Relaxed structures from a DFT study of these cases:
- N on O's site with added H near the interface of amorphous Al2O3 on amorphous In3GaZn2O8
- N on O's site near the interface of amorphous Al2O3 on amorphous In3GaZn2O8

They can include metastable forms and reference structures, such as a clean host or a free molecule. Learned potentials proposed many of the starting structures, and made any amorphous part.

A periodic cell (Al52Ga10HIn30NO157Zn20, charge +3, net moment 1 μB), relaxed in r2SCAN:
271
Lattice="11 0 0 0 11 0 0 0 26.1985" pbc="T T T"
O 0.354 10.145 0.189
In 8.254 3.474 0.312
O 7.492 9.418 0.314
In 2.496 3.583 0.568
Zn 3.559 0.281 0.737
O 5.53 7.075 0.694
Zn 6.818 0.179 0.777
O 9.275 5.089 1.04
Ga 5.683 5.154 1.047
O 5.944 3.108 1.136
In 9.387 9.201 1.106
In 3.454 7.403 1.179
O 1.343 7.867 1.203
In 10.992 6.235 1.254
O 3.77 5.138 1.377
Zn 10.934 2.278 1.563
O 9.072 2.224 1.741
O 3.36 9.61 1.757
O 3.386 1.921 1.882
Zn 1.386 9.786 1.955
O 9.413 7.524 2.403
O 5.882 0.078 2.534
O 1.294 3.398 2.471
O 0.809 0.664 2.595
O 6.621 5.444 2.691
Zn 8.524 5.699 2.707
O 8.925 10.479 2.71
In 5.335 2.118 2.815
Zn 3.654 5.016 3.313
O 4.013 7.07 3.314
Ga 2.178 1.76 3.356
O 0.538 6.278 3.367
In 4.499 9.62 3.496
Zn 8.832 2.693 3.556
Ga 10.392 10.986 3.685
O 0.37 9.342 3.789
Ga 10.452 7.664 3.966
O 7.111 1.964 4.081
O 6.315 8.727 4.076
O 4.638 3.581 4.175
O 9.433 4.465 4.16
In 7.327 10.591 4.18
O 3.223 0.388 4.276
In 0.582 4.397 4.276
In 5.99 6.705 4.264
O 10.04 1.498 4.64
O 2.479 5.243 4.935
O 1.673 2.628 4.986
Zn 2.986 7.096 5.073
Zn 1.846 9.792 5.072
O 9.242 7.246 5.277
O 3.574 8.985 5.317
In 6.296 3.17 5.55
O 6.858 5.253 5.683
O 8.859 10.173 5.668
O 6.112 0.079 5.881
Zn 4.214 0.6 5.947
O 1.236 7.824 5.941
In 8.972 5.179 6.133
In 3.072 3.813 6.238
O 4.786 6.779 6.162
In 9.085 1.137 6.452
Zn 1.108 1.542 6.505
O 4.614 2.447 6.62
O 1.11 10.66 6.557
O 8.078 3.058 6.743
In 8.662 8.501 6.924
O 10.915 4.646 6.955
In 4.643 8.584 7.145
Zn 5.668 5.514 7.313
N 1.06 7.841 7.266
O 10.605 1.56 7.738
O 4.179 10.58 7.744
O 2.104 2.711 7.776
O 9.1 6.602 7.802
Zn 0.105 6.29 7.978
O 6.747 8.729 8.001
Ga 0.789 9.646 8.006
In 6.299 10.94 8.001
O 3.987 4.737 8.205
O 8.2 0.641 8.297
In 0.135 3.273 8.733
O 9.963 9.415 8.65
In 3.968 2.553 8.762
In 7.67 2.888 8.841
O 5.902 1.814 8.932
O 6.673 4.906 8.875
O 3.996 8.122 9.143
H 2.249 4.626 9.291
Zn 8.394 5.724 9.366
O 9.283 3.991 9.648
O 1.574 9.941 9.653
Zn 2.29 7.487 9.751
In 9.457 0.284 9.906
O 1.507 4.403 9.881
O 0.442 7.058 9.926
In 3.724 10.158 9.859
In 4.879 5.2 10.137
O 3.279 1.188 10.218
Ga 10.123 8.28 10.19
O 5.888 10.384 10.198
In 6.638 8.446 10.277
O 10.822 1.744 10.427
O 8.491 7.385 10.449
Zn 1.39 0.708 10.632
O 4.648 3.272 10.736
O 8.001 1.665 10.802
Zn 6.086 1.414 10.887
O 3.171 6.31 11.115
O 5.992 6.604 11.156
O 9.916 9.678 11.416
In 9.316 2.953 11.762
Ga 3.523 2.269 11.924
In 1.643 5.102 11.919
O 3.628 9.538 11.975
Zn 7.956 6.377 12.16
O 10.902 4.075 12.349
In 4.458 7.516 12.342
O 2.095 1.089 12.433
O 7.939 4.519 12.462
O 6.216 8.742 12.543
O 5.107 1.354 12.662
O 2.97 3.778 12.847
Zn 5.281 10.407 12.865
Ga 9.902 9.063 13.201
O 9.992 1.475 13.29
O 8.637 7.696 13.379
O 0.57 8.334 13.581
In 2.341 9.523 13.63
Ga 0.793 1.408 13.658
O 1.039 5.604 14.011
O 3.331 7.575 13.987
O 5.646 3.948 14.135
Al 10.96 4.223 14.102
Ga 5.851 2.117 14.23
Al 7.516 4.244 14.173
O 7.654 2.433 14.395
Zn 3.781 4.436 14.422
In 7.117 8.609 14.532
O 6.222 10.533 14.611
O 1.137 10.899 14.641
O 0.908 2.887 14.729
O 9.402 4.561 14.828
O 9.349 9.95 14.753
Al 0.738 7.085 14.859
In 9.095 1.115 15.198
O 7.246 5.734 15.247
O 10.162 7.255 15.728
O 3.025 9.43 15.673
Al 3.594 7.674 15.841
O 5.166 1.618 15.903
O 4.008 5.805 15.864
Al 8.942 5.953 15.861
O 5.597 7.725 15.867
O 1.863 6.931 16.186
Al 9.74 8.958 16.238
Al 6.057 0.1 16.272
O 2.963 3.567 16.26
Al 5.748 5.885 16.322
Al 1.768 10.521 16.306
Al 1.167 2.661 16.507
O 8.044 8.517 16.562
O 7.745 0.435 16.742
O 10.328 2.092 16.674
Al 2.299 5.235 16.677
O 2.009 1.161 16.868
O 0.224 9.701 16.947
Al 4.484 2.915 16.962
O 0.585 4.335 17.033
O 5.711 4.207 17.157
O 8.839 5.139 17.419
Al 6.512 8.303 17.45
O 5.442 9.864 17.361
Al 9.731 3.574 17.462
O 3.811 7.774 17.828
O 7.992 2.883 17.855
O 6.6 6.438 17.907
Al 7.232 4.474 18.077
O 2.535 10.258 18.189
Al 7.866 1.218 18.335
Al 4.048 9.421 18.343
O 4.156 2.056 18.438
O 2.491 5.329 18.429
Al 2.484 1.143 18.705
Al 0.773 9.614 18.689
O 1.366 2.59 18.797
Al 2.677 6.984 18.938
Al 1.072 4.393 19.106
O 6.421 0.597 19.164
O 10.132 3.506 19.244
O 1.288 8.002 19.178
O 6.792 8.574 19.211
O 10.114 9.093 19.316
O 9.282 0.88 19.36
O 10.981 5.752 19.501
O 0.753 0.218 19.569
Al 10.838 1.858 19.562
Al 7.177 6.841 19.66
O 7.466 4.772 19.84
Al 5.024 1.555 19.933
Al 10.626 7.447 19.954
Al 9.384 5.058 20.058
O 8.875 6.83 20.078
O 4.49 9.377 20.134
Al 6.343 10.002 20.292
Al 9.432 10.361 20.282
O 3.322 0.883 20.374
O 3.399 6.797 20.53
O 5.893 6.418 20.839
O 5.868 2.862 20.914
O 1.808 4.316 20.893
O 7.928 10.205 21.094
O 0.393 1.916 21.294
Al 6.08 4.672 21.282
Al 4.778 7.778 21.284
O 5.523 0.381 21.398
Al 0.908 0.199 21.481
Al 3.75 10.496 21.48
Al 2.92 5.504 21.619
O 2.043 9.835 21.566
O 0.125 7.424 21.669
O 9.745 4.677 21.765
O 10.368 10.409 21.76
O 6.122 8.778 21.957
Al 1.358 3.097 22.095
Al 6.4 1.726 22.232
O 4.34 4.584 22.18
Al 1.688 8.154 22.407
Al 0.141 5.76 22.597
O 3.605 8.256 22.603
Al 7.54 9.473 22.649
O 8.095 2.13 22.69
O 7.133 4.78 22.805
O 1.912 6.314 22.809
O 2.771 2.388 22.948
Al 8.683 3.856 22.919
O 3.938 10.877 23.315
O 0.692 4.058 23.357
Al 10.42 9.948 23.438
O 0.982 0.44 23.451
Al 4.114 3.404 23.489
O 8.966 8.814 23.483
O 7.013 10.924 23.649
O 5.553 2.364 23.666
Al 2.63 0.874 23.878
O 0.741 8.814 23.887
O 10.156 5.944 24.061
O 4.991 6.364 24.119
Al 8.308 1.167 24.216
Al 6.539 5.685 24.239
Al 4.092 7.813 24.228
Al 5.356 10.674 24.354
Al 9.272 7.35 24.503
O 9.767 0.249 24.562
O 9.251 3.502 24.573
Al 10.936 4.087 24.936
O 7.564 7.02 24.893
O 5.345 8.988 24.851
Al 0.464 0.686 25.304
O 3.969 3.339 25.27
O 2.792 7.999 25.388
O 2.301 0.746 25.569
O 7.41 1.71 25.643
Al 5.639 2.535 25.572
O 6.533 4.517 25.571
Al 1.035 8.497 25.646
O 5.153 0.678 25.82
O 0.334 2.412 25.829
O 10.247 7.834 25.902
Al 6.508 8.109 25.872
O 0.989 4.938 26.119

A periodic cell (Al52Ga10HIn30NO157Zn20, charge +2), relaxed in r2SCAN:
271
Lattice="11 0 0 0 11 0 0 0 26.1985" pbc="T T T"
O 0.342 10.117 0.202
In 8.268 3.482 0.301
O 7.507 9.407 0.257
In 2.503 3.621 0.617
O 5.557 7.058 0.649
Zn 3.536 0.25 0.724
Zn 6.846 0.152 0.825
Ga 5.679 5.147 1.068
O 9.207 5.128 1.081
In 3.487 7.412 1.144
In 9.388 9.202 1.087
O 5.879 3.103 1.167
O 1.347 7.808 1.213
In 10.95 6.242 1.345
O 3.777 5.156 1.398
Zn 10.987 2.316 1.569
O 9.129 2.205 1.66
O 3.281 1.918 1.815
O 3.271 9.62 1.754
Zn 1.311 9.739 2.008
O 9.411 7.516 2.385
O 5.818 10.946 2.507
O 0.801 0.657 2.594
O 1.252 3.432 2.568
O 8.786 10.51 2.616
Zn 8.391 5.753 2.719
In 5.2 2.002 2.798
O 6.481 5.532 2.781
O 4.014 7.166 3.239
Ga 2.155 1.746 3.365
Zn 8.801 2.73 3.449
Zn 3.929 5.081 3.361
Ga 10.268 0.031 3.586
O 0.528 6.427 3.6
In 4.212 9.59 3.596
O 0.166 9.361 3.715
O 7.075 1.988 3.849
O 9.387 4.492 4.062
Ga 10.155 7.67 4.116
O 3.572 0.594 4.216
O 4.547 3.459 4.199
In 7.19 10.701 4.177
In 0.516 4.375 4.412
Zn 2.339 7.082 4.353
In 6.152 6.797 4.504
O 9.963 1.537 4.552
O 5.887 8.977 4.722
O 2.486 5.222 4.849
O 8.375 7.141 4.888
O 1.645 2.447 5.036
O 2.969 8.733 5.208
Zn 1.131 9.301 5.436
O 8.811 10.216 5.509
In 6.339 2.912 5.56
O 6.669 4.995 5.743
O 6.305 0.629 5.95
Zn 4.277 0.734 6.002
In 3.114 3.69 5.98
In 8.771 5.054 6.023
O 10.757 7.936 5.963
O 4.884 6.73 6.249
In 9.167 1.112 6.428
O 10.921 4.726 6.609
Zn 1.34 1.316 6.655
O 8.178 3.023 6.701
In 8.678 8.475 6.692
O 4.636 2.601 6.767
In 4.618 8.637 6.788
O 1.307 10.417 6.919
Zn 5.641 5.426 7.434
Zn 10.987 6.506 7.387
O 10.727 1.62 7.618
O 8.93 6.53 7.551
O 4.264 10.537 7.576
O 2.186 2.822 7.716
O 6.855 8.853 7.775
In 6.364 10.977 7.999
O 8.274 0.735 8.303
Ga 0.789 9.459 8.371
In 0.226 3.316 8.639
O 9.866 9.565 8.624
O 4.091 4.954 8.678
In 7.754 2.839 8.809
O 5.92 1.836 8.911
In 3.99 2.7 8.858
O 6.795 4.809 8.939
N 0.51 7.537 8.997
O 4.415 8.17 9.04
Zn 8.533 5.697 9.236
H 2.307 4.532 9.423
Zn 3.27 6.665 9.377
O 9.415 3.996 9.544
In 6.523 8.323 9.843
O 1.663 10.081 9.828
O 1.477 6.941 9.89
In 3.758 10.108 9.851
In 9.446 0.27 9.974
O 1.683 4.074 10.012
Ga 10.043 8.287 10.027
O 5.949 10.341 10.149
O 3.35 1.206 10.21
O 8.492 7.348 10.294
O 10.817 1.768 10.378
Zn 1.431 0.835 10.611
In 5.359 4.957 10.557
O 8.03 1.699 10.824
Zn 6.115 1.374 10.876
O 4.869 3.075 10.904
O 6.155 6.713 11.168
O 3.555 6.046 11.307
O 9.936 9.599 11.38
In 9.395 3.002 11.707
In 1.774 5.1 11.901
Ga 3.579 2.158 11.996
O 3.73 9.538 11.974
Zn 7.975 6.486 12.101
O 10.939 4.176 12.309
O 7.919 4.565 12.371
In 4.532 7.548 12.391
O 2.132 0.992 12.455
O 5.143 1.27 12.749
O 6.242 8.689 12.733
O 2.974 3.66 12.88
Zn 5.383 10.368 12.919
Ga 9.96 9.027 13.171
O 10.03 1.491 13.254
O 8.726 7.659 13.396
O 0.634 8.351 13.58
In 2.389 9.572 13.591
Ga 0.822 1.399 13.655
O 1.151 5.596 14.027
O 3.322 7.609 14.001
O 5.687 3.938 14.078
Al 0.015 4.258 14.06
Al 7.554 4.273 14.109
Ga 5.917 2.101 14.249
O 7.712 2.472 14.4
Zn 3.818 4.41 14.4
In 7.208 8.626 14.574
O 0.921 2.896 14.705
O 9.442 4.605 14.745
O 9.399 9.936 14.736
O 6.365 10.595 14.658
O 1.156 10.906 14.659
Al 0.831 7.098 14.841
In 9.126 1.108 15.172
O 7.278 5.74 15.224
O 10.236 7.253 15.713
O 3.08 9.466 15.676
O 4.048 5.809 15.833
Al 8.99 5.966 15.811
Al 3.632 7.698 15.831
O 5.233 1.637 15.938
O 5.639 7.735 15.897
O 1.91 6.948 16.211
Al 9.808 8.95 16.223
Al 6.13 0.121 16.309
O 3 3.569 16.252
Al 5.786 5.899 16.306
Al 1.809 10.533 16.306
Al 1.194 2.669 16.474
O 8.113 8.504 16.584
O 10.357 2.103 16.655
Al 2.348 5.245 16.663
O 7.822 0.442 16.774
O 2.034 1.178 16.877
Al 4.522 2.93 16.968
O 0.628 4.33 17.039
O 0.271 9.705 16.954
O 5.745 4.225 17.149
O 8.879 5.137 17.369
O 5.497 9.874 17.378
Al 9.762 3.575 17.457
Al 6.56 8.302 17.457
O 3.849 7.782 17.834
O 8.023 2.898 17.867
O 6.651 6.434 17.911
Al 7.272 4.499 18.059
O 2.573 10.274 18.198
Al 4.085 9.431 18.334
Al 7.91 1.237 18.353
O 4.188 2.08 18.449
O 2.531 5.33 18.423
Al 2.52 1.159 18.708
Al 0.81 9.621 18.693
O 1.402 2.595 18.832
Al 2.711 6.988 18.931
Al 1.104 4.397 19.09
O 6.456 0.609 19.167
O 10.162 3.511 19.239
O 1.323 8.008 19.183
O 6.827 8.569 19.221
O 10.147 9.095 19.317
O 9.316 0.891 19.381
O 0.009 5.755 19.491
O 0.779 0.221 19.579
Al 10.871 1.867 19.573
Al 7.212 6.833 19.667
O 7.504 4.779 19.834
Al 5.058 1.561 19.937
Al 10.66 7.449 19.95
Al 9.419 5.055 20.064
O 8.91 6.829 20.091
O 4.52 9.381 20.132
Al 6.37 10.003 20.291
Al 9.457 10.36 20.281
O 3.358 0.888 20.374
O 3.429 6.792 20.527
O 5.922 6.411 20.844
O 5.903 2.863 20.926
O 1.819 4.331 20.904
O 7.953 10.209 21.096
O 0.405 1.919 21.308
Al 6.106 4.668 21.289
Al 4.806 7.778 21.28
O 5.553 0.383 21.4
Al 0.921 0.198 21.483
Al 3.777 10.499 21.476
Al 2.946 5.507 21.623
O 2.067 9.843 21.57
O 0.161 7.419 21.664
O 9.779 4.66 21.769
O 10.388 10.397 21.759
O 6.148 8.776 21.955
Al 1.375 3.103 22.099
O 4.355 4.569 22.183
Al 6.416 1.725 22.252
Al 1.71 8.159 22.41
Al 0.174 5.76 22.601
O 3.626 8.259 22.594
O 8.11 2.129 22.72
Al 7.56 9.477 22.651
O 7.156 4.77 22.813
O 1.945 6.32 22.82
O 2.778 2.37 22.946
Al 8.712 3.854 22.931
O 3.959 10.876 23.307
O 0.975 0.427 23.441
O 0.732 4.067 23.375
Al 10.444 9.958 23.443
Al 4.115 3.392 23.499
O 8.987 8.823 23.485
O 5.555 2.357 23.681
O 7.02 10.923 23.655
Al 2.629 0.848 23.863
O 0.754 8.807 23.894
O 10.174 5.951 24.044
O 5.003 6.356 24.1
Al 8.306 1.155 24.242
Al 6.547 5.669 24.246
Al 4.101 7.802 24.217
Al 5.363 10.676 24.368
Al 9.288 7.35 24.494
O 9.776 0.251 24.577
O 9.286 3.512 24.586
O 5.345 8.982 24.838
O 7.578 7.009 24.861
Al 10.974 4.069 24.953
Al 0.476 0.668 25.322
O 3.955 3.341 25.276
O 2.797 7.988 25.38
O 2.3 0.664 25.54
Al 5.624 2.526 25.603
O 6.539 4.508 25.589
O 7.4 1.712 25.658
Al 1.032 8.466 25.659
O 5.151 0.668 25.837
O 0.393 2.405 25.822
Al 6.524 8.099 25.835
O 10.25 7.814 25.905
O 0.949 4.937 26.189

A periodic cell (Al52Ga10HIn30NO157Zn20, charge +4, net moment 2 μB), relaxed in r2SCAN:
271
Lattice="11 0 0 0 11 0 0 0 26.1985" pbc="T T T"
O 0.335 10.138 0.218
In 8.281 3.448 0.347
O 7.522 9.422 0.304
In 2.542 3.664 0.617
Zn 3.548 0.245 0.695
O 5.584 7.086 0.686
Zn 6.815 0.157 0.812
O 9.263 5.08 1.1
Ga 5.721 5.177 1.071
In 3.504 7.43 1.128
In 9.411 9.222 1.108
O 5.949 3.105 1.199
In 10.962 6.263 1.223
O 1.361 7.83 1.183
O 3.828 5.168 1.441
Zn 10.971 2.227 1.551
O 3.382 1.909 1.805
O 9.117 2.185 1.76
O 3.298 9.632 1.759
Zn 1.336 9.745 2.009
O 1.289 3.4 2.417
O 9.447 7.501 2.388
O 5.873 10.954 2.561
O 0.785 0.64 2.675
Zn 8.482 5.681 2.741
O 8.877 10.483 2.725
In 5.28 2.03 2.848
O 6.555 5.533 2.802
O 4.068 7.207 3.23
Ga 2.232 1.694 3.272
Zn 4.049 5.116 3.405
O 0.631 6.416 3.502
Zn 8.88 2.622 3.58
In 4.293 9.593 3.579
O 0.289 9.296 3.756
Ga 10.329 10.925 3.767
O 7.122 1.924 3.978
O 9.489 4.415 4.098
Ga 10.266 7.632 4.074
O 3.544 0.552 4.233
In 0.636 4.412 4.207
In 7.283 10.648 4.208
O 4.623 3.486 4.265
Zn 2.428 7.099 4.335
In 6.31 6.765 4.514
O 5.98 8.98 4.745
O 10.06 1.43 4.831
O 1.73 2.609 4.846
O 2.537 5.264 4.919
O 8.501 7.048 4.941
O 3.112 8.721 5.275
Zn 1.27 9.236 5.502
O 9.022 10.057 5.503
In 6.336 2.73 5.733
O 6.775 4.821 5.804
O 10.993 7.801 5.911
In 3.165 3.675 5.995
Zn 0.739 1.614 6.065
In 8.863 4.882 6.08
Zn 3.527 0.507 6.167
O 6.837 0.59 6.193
O 5.081 6.694 6.236
O 1.557 10.813 6.53
In 8.943 0.878 6.652
O 4.502 2.276 6.71
O 10.973 4.466 6.659
In 8.817 8.354 6.718
In 4.785 8.611 6.748
O 8.28 2.917 6.896
Zn 0.182 6.318 7.106
Zn 5.769 5.383 7.431
O 9.199 6.438 7.576
O 4.345 10.475 7.606
O 10.763 1.274 7.7
O 2.123 2.853 7.717
O 6.933 8.812 7.793
Ga 0.554 10.583 8.086
In 6.405 10.964 8.15
O 10.161 9.31 8.302
O 4.129 4.901 8.589
In 0.242 3.226 8.666
O 8.383 0.588 8.787
In 3.952 2.611 8.791
O 5.955 1.885 8.919
N 1.198 6.93 8.866
In 7.819 2.834 8.96
O 6.867 4.837 8.992
O 4.364 8.108 9
Zn 3.253 6.568 9.226
Zn 8.606 5.748 9.262
H 2.299 4.47 9.543
O 9.478 4.038 9.633
O 1.52 10.139 9.558
In 6.489 8.316 9.822
In 3.667 10.041 9.755
O 0.483 7.138 9.877
Ga 10.02 8.534 9.941
O 1.523 4.247 10.075
O 3.35 1.129 10.172
O 8.533 7.474 10.237
O 5.88 10.317 10.196
O 10.858 1.837 10.374
In 5.332 4.936 10.5
Zn 1.431 0.812 10.6
In 9.302 0.523 10.78
O 4.706 3.096 10.845
Zn 6.005 1.431 10.881
O 7.872 2.025 11.06
O 6.094 6.704 11.113
O 3.359 6.103 11.166
O 9.974 9.645 11.424
In 9.362 3.332 11.784
O 3.626 9.483 11.868
Ga 3.54 2.114 12.014
In 1.778 5.002 12.088
Zn 7.895 6.614 12.086
In 4.45 7.519 12.312
O 2.105 0.941 12.417
O 7.862 4.721 12.413
O 10.948 4.196 12.599
O 5.118 1.252 12.722
O 6.158 8.649 12.723
Zn 5.335 10.341 12.85
O 3.018 3.6 12.947
O 9.94 1.265 12.997
Ga 9.969 9.005 13.245
O 8.66 7.733 13.387
O 0.622 8.251 13.515
Ga 0.721 1.28 13.563
In 2.376 9.514 13.566
O 3.314 7.578 13.969
O 5.706 3.899 14.066
Al 7.534 4.308 14.146
Ga 5.949 2.062 14.232
O 1.271 5.534 14.198
O 7.752 2.47 14.338
Al 0.061 4.245 14.432
Zn 3.864 4.358 14.465
In 7.123 8.62 14.581
O 6.334 10.615 14.616
O 1.089 10.804 14.592
O 0.845 2.687 14.67
O 9.365 4.606 14.802
O 9.393 9.944 14.765
Al 0.816 7.092 14.867
In 9.1 1.08 15.157
O 7.222 5.768 15.246
O 3.086 9.468 15.621
O 10.204 7.259 15.691
O 4.006 5.808 15.825
Al 3.617 7.698 15.824
O 5.228 1.646 15.917
Al 8.926 6 15.852
O 5.597 7.741 15.896
O 2.966 3.548 16.227
O 1.895 7.024 16.232
Al 6.092 0.117 16.292
Al 5.734 5.909 16.335
Al 9.774 8.945 16.253
Al 1.784 10.492 16.261
Al 1.18 2.618 16.466
O 0.514 4.364 16.544
Al 2.25 5.246 16.551
O 8.079 8.471 16.57
O 10.305 2.072 16.657
O 7.786 0.434 16.752
O 2.023 1.126 16.826
O 0.256 9.688 16.936
Al 4.49 2.924 16.96
O 5.701 4.231 17.156
Al 9.692 3.578 17.392
O 8.844 5.165 17.403
O 5.47 9.869 17.362
Al 6.527 8.302 17.465
O 7.981 2.908 17.833
O 3.841 7.764 17.824
O 6.606 6.44 17.92
Al 7.228 4.506 18.074
O 2.56 10.244 18.167
Al 7.876 1.243 18.329
O 2.382 5.311 18.328
Al 4.067 9.413 18.332
O 4.15 2.066 18.43
O 1.358 2.651 18.644
Al 2.487 1.136 18.667
Al 0.804 9.62 18.672
Al 2.664 6.958 18.877
O 6.427 0.623 19.15
O 10.169 3.54 19.162
Al 1.128 4.389 19.239
O 1.297 8.002 19.168
O 6.808 8.581 19.218
O 9.295 0.904 19.346
O 10.137 9.118 19.3
O 0.794 0.262 19.5
Al 10.847 1.875 19.488
O 0.027 5.746 19.554
Al 7.195 6.846 19.668
O 7.485 4.782 19.84
Al 5.027 1.578 19.931
Al 9.397 5.062 20.038
O 8.904 6.836 20.039
Al 10.647 7.465 19.95
O 4.497 9.389 20.12
Al 6.346 10.021 20.285
Al 9.428 10.377 20.259
O 3.312 0.906 20.362
O 3.417 6.757 20.469
O 5.873 2.879 20.925
O 1.893 4.276 20.904
O 5.915 6.426 20.851
O 7.932 10.229 21.083
O 0.438 1.955 21.212
Al 4.781 7.785 21.245
Al 6.098 4.683 21.305
Al 0.933 0.228 21.436
O 5.524 0.404 21.383
O 2.054 9.847 21.541
Al 3.761 10.517 21.457
Al 2.955 5.519 21.631
O 9.759 4.662 21.74
O 0.115 7.464 21.669
O 10.389 10.443 21.714
O 6.115 8.801 21.94
Al 1.382 3.082 22.116
Al 6.409 1.738 22.245
O 4.365 4.603 22.214
Al 1.686 8.168 22.393
Al 0.122 5.775 22.588
O 3.603 8.219 22.572
Al 7.533 9.495 22.637
O 8.105 2.153 22.705
O 7.149 4.791 22.828
O 1.893 6.313 22.778
Al 8.708 3.881 22.94
O 2.796 2.398 22.972
O 3.952 10.868 23.294
O 0.982 0.486 23.39
O 0.685 4.055 23.35
Al 10.422 9.965 23.39
Al 4.135 3.417 23.52
O 8.969 8.841 23.453
O 7.016 10.95 23.636
O 5.564 2.365 23.693
Al 2.635 0.857 23.85
O 0.751 8.852 23.88
O 10.103 5.962 24.006
Al 8.319 1.185 24.226
O 4.998 6.363 24.16
Al 4.113 7.824 24.205
Al 6.551 5.686 24.266
Al 5.365 10.694 24.35
O 9.78 0.248 24.54
Al 9.27 7.378 24.474
O 9.272 3.491 24.597
O 5.361 9.002 24.836
Al 10.979 3.997 24.949
O 7.573 7.038 24.876
Al 0.47 0.656 25.283
O 3.988 3.359 25.303
O 2.808 8.025 25.364
O 2.292 0.646 25.523
Al 5.65 2.537 25.616
O 6.564 4.521 25.614
Al 1.044 8.508 25.639
O 7.42 1.705 25.669
O 5.162 0.676 25.833
O 0.358 2.369 25.817
O 10.253 7.835 25.885
Al 6.533 8.125 25.851
O 0.973 4.93 26.117
